Simulation summary

Y3PTe2 (10-10) (space group P-3m1), thickness t = 14.3 Å | SCAN+rVV10 | near-Fermi-level density of states (DOS, window half-width ≈ 0.2 eV) 0.471 states/eV per atom
MgHf2C (11-20) (space group R3m), thickness t = 6.5 Å | HISS | near-Fermi-level density of states (DOS, window half-width ≈ 0.2 eV) 0.492 states/eV per atom